1. LiRh2In (Fm-3m, cubic): HSE06 (remark: without LO-TO splitting) maximum zone-center phonon frequency (no LO-TO splitting) 383 1/cm
2. Sn2GeSe3 (P3m1, trigonal), -0.8% biaxial strain in the (11-20) plane: r2SCAN (remark: without LO-TO splitting) maximum zone-center phonon frequency (no LO-TO splitting) 185 1/cm
3. NbTa2Mo5 (I4/mmm, tetragonal): PET-OMAD-S (machine-learned potential) (remark: without LO-TO splitting) maximum zone-center phonon frequency (no LO-TO splitting) 254 1/cm
4. ordered Sc0.4In0.4Al0.2N (R-3m, rhombohedral): HSE06 lowest optical phonon frequency at Γ (imaginary shown as negative) 97.16 1/cm